Formula; Case; Theory; Remark; Result
zincite (ZnO); Vac(Zn)–N(O) center, net spin 2 μB at charge +1 and 1 μB at charge 0, in a metastable form at charge +1; DD-r²SCAN; "one charge is never the lowest (negative U); from an extrapolated curve; such barriers missed their lab check, and real ones can be far lower"; "classical activation energy for electron capture at charge +1, from the CC diagram 0.06 eV; Marcus barrier height for electron trapping at the defect with charge +1 0.04 eV; classical hole-capture energy barrier from the crossing of the configuration-coordinate curves, initial charge 0 0.30 eV; Marcus barrier for valence-band hole capture by the 0 charge state 0.14 eV"
glassy InGaZnO4; "Ga atom (bonded to 4 O; 3.99 Å from the defect) at an O vacancy with one H 2.3 Å away (charge +1; as H on metal; the missing O was bonded to 1 In, 1 Ga and 2 Zn; the metals nearest to the vacant site are Ga at 2.0 Å, Zn at 2.2 Å, Zn at 2.4 Å, In at 3.0 Å and Ga at 3.1 Å)"; LAK on r²SCAN geometries; "such values missed their lab check; a learned potential made the glass"; ⁷¹Ga quadrupole coupling constant (C_Q) -14.5 MHz
gas-phase ligand exchange TiCpCl3 + SiH3N(CH3)2 → Ti(N(CH3)2)CpCl2 + SiH3Cl; -; PBE0-D3(BJ)//ωB97X-D3(BJ); not checked against measurements; enthalpy of activation at 298 K (singlet pathway, from separated reactants) 54.4 kJ mol⁻¹
gas-phase dissociative electron attachment e⁻ + PMe2(NiPr2) → PMe(NiPr2) + CH3⁻; -; r²SCAN-D4//ωB97X-D3(BJ); not checked against measurements; thermochemical threshold E_th(0 K) 2.84 eV
chlorinated α-Al2O3(0001), with 5.1 terminal Cl and 5.1 bridging OH per nm²; "Al atom (in C4H10AlO; bonded to O and C, and to 3 O of the surface) of the adsorbed product of the step O-H* + AlMe2(OiPr) → O-AlMe(OiPr)* + CH4, coverage 0.73 per nm²"; PBEsol ΔSCF on r²SCAN+rVV10 geometries; "its lab check passed, but had no case like this; the product may have lower forms"; E_B(Al 2p3/2) − E_B(substrate Al 2p3/2) -0.03 eV
transition state of the gas-phase oxidative addition Pt(CH3)2(cod) + CH3CH2I → Pt(C2H5)(CH3)2(cod)I; "singlet path; cod: 1,5-cyclooctadiene"; ωB97X-D3(BJ); -; "imaginary frequency ν‡ (absolute value) 297 1/cm; sum of Hirshfeld atomic charges Σq over the fragment from reactant 1 -0.05 e"
α-quartz SiO2; Li(i)–Ga(Si) center, charge +1, spin 1/2, about C1 symmetry, nucleus: Si with 4 O at 1.59 to 1.70 Å, 1.7 Å from the atom with the most spin; DD-PBE0 on HSE06 geometries; "HSE06, which gave the structure, may spread the hole too far; the isotropic part lacks core polarization"; "isotropic ²⁹Si hyperfine parameter A_iso 31.1 MHz; anisotropic ²⁹Si hyperfine constant b (A∥ = a + 2b) 0.69 MHz"
Si(100)-(2×1), with one F on each dimer atom; "etch step Cl(g) → Cl (on its neighbour Si), with none of the surface's bonds parted (the first reaction of Cl• near the Si-Si back bond of (*Si)2SiF2; once the site has reacted with 1 F2), 1.18 nm² cell"; r²SCAN+rVV10; "its electronic state is in doubt; the etchant has already bound at the start; the path was followed in a higher electronic state; the saddle may be that of another motion"; zero-point energy (ZPE) contribution to the barrier height, relative to the path's starting point -0.03 eV